Calculated properties

Task: estimate the rev-vdW-DF2//r2SCAN+rVV10 result for the reaction Ru(tmm)(CO)3 → Ru(tmm)(CO)3* (between the inhibitors; Ru(tmm)(CO)3 = tricarbonyl(trimethylenemethane)ruthenium) at a full inhibitor layer of pivalic acid (bound by tBuCOOH → C5H9O2* + ½ H2; 3.8 per nm²), less one molecule per cell, on bare Ru(0001) (1.57 nm² cell) (remark: not checked against measurements; the inhibitors move aside, over an unknown barrier).
Answer: energy change of reaction from isolated reactants to adsorbed products -1.90 eV

Task: estimate the optB88-vdW//rev-vdW-DF2 result for SiH2F_ads → SiHF_ads + H_ads on silicon-terminated Mo3Si(110) (remark: not checked against measurements).
Answer: reaction energy with each species adsorbed separately 0.23 eV

Q: What does rev-vdW-DF2 give for CH3NH(a) → CH2NH(a) + H(a) on the Mo(321) facet (remark: not checked against measurements)?
A: The reaction energy with each species adsorbed separately is -0.23 eV.

Task: estimate the r2SCAN+rVV10//rev-vdW-DF2 result for the reaction TaF5* + SiCl3* → TaF4* + SiCl3F* on Si-terminated TaSi2(10-12) (remark: this method puts whole depositions too far uphill).
Answer: reaction energy with each species adsorbed separately -0.02 eV

Q: What does RPBE//r2SCAN+rVV10 give for the etch step HBr(g) → Br (on 2 Hf) + H (on 1 O) (HBr splitting its H-Br bond, starting over Hf and O) on bare (001) surface of monoclinic HfO2 (1.06 nm² cell) (remark: not checked against measurements; the surface is metastable, as it has a lower form)?
A: The energy change from the separated reactants to the product is -0.92 eV.

Q: What does optB88-vdW//r2SCAN+rVV10 give for the reaction [C6H5N]H* + Mo(NtBu)2(NMe2)2 → [C6H5N]Mo(NtBu)2(NMe2)* + HNMe2 (Mo(NtBu)2(NMe2)2 = bis(tert-butylimido)bis(dimethylamido)molybdenum) at a full inhibitor layer of aniline (bound by aniline → C6H6N* + ½ H2; 2.0 per nm²) on clean W(110) (1.48 nm² cell) (remark: not checked against measurements)?
A: The energy change of reaction from isolated reactants to adsorbed products is -1.27 eV and the ΔEr for non-interacting reactants going to non-interacting products is -1.31 eV.

Q: What does r2SCAN+rVV10//rev-vdW-DF2 give for the reaction C2* → 2 C* on Si-terminated MnP-type RhSi(011) (axes b < a < c) (remark: not checked against measurements)?
A: The reaction energy with each species adsorbed separately is 1.41 eV.

Q: What does r2SCAN+rVV10 give for the reaction O-H* + MoCp2H2 → O-MoH(C5H5)2* + H2 (MoCp2H2 = bis(cyclopentadienyl)dihydridomolybdenum) at a full inhibitor layer of bis(dimethylamino)dimethylsilane (bound by SiMe2(NMe2)2 + H* → SiC4H12N* + C2H7N; 2.1 per nm²) on a-SiO2 with a surface OH coverage of 4.1 per nm² (1.45 nm² cell) (remark: not checked against measurements; one patch of a glass that a learned potential made; the slab has a lower form)?
A: The energy change of reaction from isolated reactants to adsorbed products is 0.32 eV.